Calculated properties

Formula & Space group & Theory & net spin moment [μB/atom] \\
\hline
1T-vanadium ditelluride & P$\bar{3}$m1 & rev-vdW-DF2 & 0.25 \\